Computed values

r2SCAN+rVV10 run on amorphous SiO2 bearing 1.4 free OH groups per nm², top Si atom (originally bonded to 4 O) carrying 3 acac (the surface has 3 H on its O atoms), surface area of 1.45 nm² per cell (remark: another bridge of the slab opens too; crowded by its periodic images; one patch of a glass that a learned potential made; the site is in a strained three-membered ring; the surface is metastable, as it has a lower form) finished: Bader charge on Si = 3.37 e, net Bader charge of all ligands = -2.44 e, Δz(Si), outward positive = 2.31 Å, shortest Si-surface bond distance, d_min = 1.67 Å, residual coordination number of the Si atom to the surface = 1
r2SCAN+rVV10 run on rhombohedral Sb2Te3, Si_{i} finished: net atomic charge of Si from Bader analysis, defect charge state +2 = 0.62 e
r2SCAN+rVV10 run on wurtzite CdSe in P63mc, Si_{Se} finished: net atomic charge of Si from Bader analysis, defect charge state +4 = 0.86 e, net atomic charge of Si from Bader analysis, defect charge state +3 = 0.75 e, net atomic charge of Si from Bader analysis, defect charge state +2 = 0.63 e, net atomic charge of Si from Bader analysis, defect charge state -1 = -0.27 e
GGA-PBEsol run on orthorhombic Hf0.5Zr0.5O2 MIM capacitor with (111)-oriented TiN electrodes, 5.6 added O atoms per nm² and one Ti replaced by Si, electrode termination layer at interface 1, bonded to 3 N and 3 O atoms, sheet density 6.3×10¹³/cm² (remark: one site in one model) finished: net Bader charge of the Si atom = 2.99 e